scalar-relativistic r²SCAN predicts that an isolated Sr⁰–In⁰ atom pair (pair potential normalized to the Coulomb repulsion of the bare nuclei, lowest electronic state obtained) (remark: not checked against measurements) has a Coulomb screening function at an internuclear distance of 2.2 Å of 0.000220, a Coulomb screening function at an internuclear distance of 2.4 Å of 8.34e-05, a Coulomb screening function at an internuclear distance of 2.6 Å of 2.32e-06 and a Coulomb screening function at an internuclear distance of 2.8 Å of -4.01e-05.
HSE06+D3(BJ) predicts that near-interface V_O, amorphous HfO2 on 1L WSe2 (5.0 Å deep in the a-HfO2 layer measured from interface 2, bonded to 3 Hf) (remark: one site in one model; a metastable level; this method missed its lab check; includes rebonding) has a vertical level above valence band of monolayer WSe2 (charge 0 to +1) of 0.62 eV, an ionic relaxation energy in charge state +1 after a vertical transition from charge state 0 of 1.11 eV and a configuration-coordinate difference ΔQ between the +1 and 0 charge states of 8.3 amu^½ Å.
ωB97M-V//ωB97X-D3(BJ) predicts that gaseous PMe2(OSiMe3) (name: dimethyl(trimethylsiloxy)phosphine) has a P 3p character of the vertically ionized orbital of 52 %, an O 2p character of the vertically ionized orbital of 15 %, a P 3s character of the vertically ionized orbital of 13 %, a C 2p character of the vertically ionized orbital of 9 %, a H 1s character of the vertically ionized orbital of 7 % and an RMS radius of the vertically ionized orbital of 1.7 Å.
LAK on r²SCAN geometries gives 3C-SiC:N (F-43m, [N] = 1.8×10²¹ cm⁻³, 3.7% of C sites) (periodic charge-neutral doping, pristine r2SCAN lattice constants, SOC not included) (remark: not checked against measurements) an E_V(doped) − E_V(undoped) with the host cores aligned of -0.074 eV, a fraction of spectral weight preserved at the valence band edge of 96 %, a proportion of the VBM wavefunction residing on N of 0.9 %, a change in CBM energy due to doping, with the host atom cores as reference of -0.122 eV, a CBM spectral weight of 99 % and a fraction of the conduction band edge state on nitrogen of 1.6 %.
transition-state theory on r²SCAN+rVV10 gives one Kr atom in a-SiO2 (at the bottleneck of one simulation cell, within a ring of 7 Si and 7 O, centered 2.11 Å from the nearest atom of the unperturbed glass, shortest contact Kr···O 2.77 Å) (remark: not checked against measurements; a learned potential made the glass; uncertain by an order of magnitude or more) a log_10 of the 200 °C dilute-gas permeability through that cell, expressed in mol s⁻¹ m⁻¹ Pa⁻¹ of -29.9, a log_10 of the 400 °C dilute-gas permeability through that cell, expressed in mol s⁻¹ m⁻¹ Pa⁻¹ of -25.3 and a log_10 of the 900 °C dilute-gas permeability through that cell, expressed in mol s⁻¹ m⁻¹ Pa⁻¹ of -20.6.
r²SCAN+rVV10//rev-vdW-DF2 gives CH on the Mo/Si-terminated (110) surface of tetragonal MoSi2 (remark: the same calculation in rev-vdW-DF2 missed its lab check) a formation energy (reference species: CH4(g), H2(g)) of 0.25 eV.
ωB97M-V//ωB97X-D3(BJ) gives the gas-phase ion-pair formation e⁻ + ScCl3(NHMe2) → ScCl3⁻ + HNMe2⁺ + e⁻ (remark: not checked against measurements) a thermochemical onset at 0 K of 8.07 eV.
ωB97M-V//ωB97X-D3(BJ) predicts that the gas-phase dissociation SnMe2Cl2 → SnMe2Cl + Cl (remark: not checked against measurements) has a BDE at 0 K of 4.06 eV.
ωB97M-V with measured sublimation enthalpies gives the reaction 2 AlH3(N(CH3)3)(g) + MoO2Cl2(g) → Mo(s) + 2 AlCl(g) + N(CH3)3(g) + HCN(g) + 2 CO(g) + 7 H2(g) (remark: this method missed its lab check) a ΔH_rxn(298 K) of 4.41 eV.
PBEsol on r²SCAN geometries gives Si at the Ti position in tetragonal titanium trialuminide (TiAl3) (I4/mmm, tetragonal) (remark: not checked against measurements) a heat of solution of silicon (references: bulk Si and bulk Ti) of 2.70 eV.
transition-state theory on r²SCAN+rVV10 predicts that methoxo(methyl)bis(methylcyclopentadienyl)hafnium adsorbed on a full inhibitor layer of pyridine (bound by pyridine → C5H4N* + ½ H2; 4.7 per nm²), less one molecule per cell, on bare W(110) (1.48 nm² cell) (remark: not checked against measurements; the reference layer relaxed to a lower form; with estimated vibrations) has an Arrhenius activation energy for molecular desorption (250 °C) of 0.91 eV, a lg(A/s⁻¹) for desorption of the undissociated molecule, T = 250 °C of 18.8, a base-10 logarithm of the rate constant for desorption of the intact molecule in s⁻¹ at 150 °C of 7.9, a base-10 logarithm of the rate constant for desorption of the intact molecule in s⁻¹ at 250 °C of 10.0 and a base-10 logarithm of the rate constant for desorption of the intact molecule in s⁻¹ at 350 °C of 11.4.
PBEsol gives the surface step with line direction [1-10] on the (110) plane of cubic ruthenium monoaluminide (RuAl) (Pm-3m, cubic) (single-height step on vicinal (2 2 -1) with 6.0 Å wide terraces, no reconstruction, PBEsol lowest-energy edge at midpoint chemical potentials, minimum coordination number 7 at Al, 0.5 extra Al atoms per repeat unit with respect to the bulk and terraces) (remark: such dipoles came out smaller than the few measured ones) a step dipole moment per repeat unit (positive when it reduces the work function) of 0.107 D.
r²SCAN+rVV10//rev-vdW-DF2 gives the reaction cyclo[C(CHC)CHCHCHCH]* → cyclo[C(CHC)CCHCHCH]* + H* on Ir(111) (remark: the same calculation in rev-vdW-DF2 missed its lab check) an E_a from the adsorbed reactant of 1.11 eV.
ωB97M-V//r²SCAN+rVV10 predicts that the reaction [C2F3O2]* + HfCl4 → Cl* + [C2F3O2]HfCl3 at a full inhibitor layer of CF3COOH (bound by CF3COOH + NH2* → C2O2F3* + NH3; 3.4 per nm²) on amorphous Si3N4 with 4.3 NH2 and 4.3 NH per nm² (1.16 nm² cell) (remark: not checked against measurements; its edge-sharing tetrahedra may be unusually reactive; one patch of a glass that a learned potential made; the slab has a lower form) has a ΔE‡ relative to the separated reactants of 0.80 eV, an energy barrier with respect to the adsorbed state of 2.03 eV, a ΔE, separated reactants → adsorbed products of -0.23 eV and a reaction energy from the separated reactants to the separated products of 0.40 eV.
LDA predicts that BaTiO3 (perovskite, 8 f.u. cell, 6 Zr in place of Ti) (quasi-random site occupation (one cell), zero-stress geometry) (remark: not checked against measurements) has an energy with respect to 0.25 BaTiO3 + 0.75 BaZrO3 in their perovskite phases of 39.1 meV per formula unit.
ωB97M-V/SMD//B3LYP-D4 with no outer waters and a literature proton hydration energy predicts that the formation of neutral [Ni(C2H4NO2)(OH)(H2O)3] and H⁺ from the [Ni(C2H4NO2)(H2O)4]⁺ cation in water (ligand, in any protonation state: glycinate) (remark: this method missed its lab check; the method's mean absolute error on like measurements is 4.1 log units) has an acid dissociation constant (pKa) at 25 °C of 12.8 and a standard free energy of reaction (ΔG°_r, 25 °C) of 73.3 kJ mol⁻¹.